Compound; Symmetry; System; Method; Result
GaP; F-43m, no. 216; Se solute atom at an P lattice site, coherent TB on (111),, a rotation twin, charge +1; r2SCAN (VASP); "Bader charge of Se (on the site nearest the fault plane) -0.8 e; shortest Se-Ga distance (on the site nearest the fault plane) 2.531 Å; displacement of Se off its site (on the site nearest the fault plane) 0.00 Å; Bader charge of Se (far from the fault) -0.7 e; shortest Se-Ga distance (far from the fault) 2.530 Å; displacement of Se off its site (far from the fault) 0.00 Å"
Ru; P6_3/mmc, no. 194; Se replacing Ru at the I_2 fault, (0001) plane,; DFT (r2SCAN); "Bader charge of Se (on the site nearest the fault plane) -0.38 e; distance from Se to its nearest atom (on the site nearest the fault plane) 2.687 Å; Bader charge of Se (far from the fault) -0.34 e; distance from Se to its nearest atom (far from the fault) 2.656 Å; relaxation volume (far from the fault) 2.6 Å³"
2H-WSe2; -; selenium–tungsten divacancy (v(Se)–v(W)), 2H polytype, at the measured lattice, charge 0; DFT (r2SCAN); "Bader charge of Se (one atom 0.2 Å from the defect's centre) -0.43 e; Bader charge of W (mean over 2 atoms 2.3 Å from the defect's centre) 1.02 e; Bader charge of Se (mean over 2 atoms 3.2 Å from the defect's centre) -0.49 e; Bader charge of Se (mean over 2 atoms 3.3 Å from the defect's centre) -0.50 e; Bader charge of W (one atom 3.6 Å from the defect's centre) 1.17 e; Bader charge of Se (mean over 4 atoms 3.6 Å from the defect's centre) -0.56 e"
InP; F-43m, no. 216; substitutional Se on the P site at the (111) intrinsic stacking fault, charge +1; r2SCAN (VASP); "Bader charge of Se (on the site nearest the fault plane) -0.8 e; shortest Se-In distance (on the site nearest the fault plane) 2.742 Å; displacement of Se off its site (on the site nearest the fault plane) 0.01 Å; Bader charge of Se (far from the fault) -0.8 e; shortest Se-In distance (far from the fault) 2.741 Å; displacement of Se off its site (far from the fault) 0.00 Å"